{"compound": "tetragonal TiAlN2(001) [rock salt (100)] deposited on orthorhombic VB(010)", "method": "r2SCAN+rVV10", "W_sep [J/m²]": 6.88, "smallest cross-interface atomic separation [angstrom]": 2.04, "contact potential difference Φ(TiAlN2) − Φ(VB) [eV]": -2.23}